Compound, Space group, Method, Result
La₂RuPt₃Si₄, "P4̄m2, #115", DFT (r2SCAN), 5d orbital population per La atom (occupied states) 2.2; occupied La 5d band center relative to the Fermi level -3.05 eV; 4f orbital population per La atom (occupied states) 0.2; occupied La 4f band center relative to the Fermi level -2.32 eV; 4d orbital population per Ru atom (occupied states) 7.5; occupied Ru 4d band center relative to the Fermi level -2.57 eV
LiTlIBr, "P6₃mc, #186", r2SCAN+rVV10, 6s orbital population per Tl atom (occupied states) 1.9; band center ε_6s − E_VBM of occupied Tl states -3.63 eV; 6p orbital population per Tl atom (occupied states) 0.9; 5p orbital population per I atom (occupied states) 5.5; band center ε_5p − E_VBM of occupied I states -1.50 eV; 4p orbital population per Br atom (occupied states) 5.5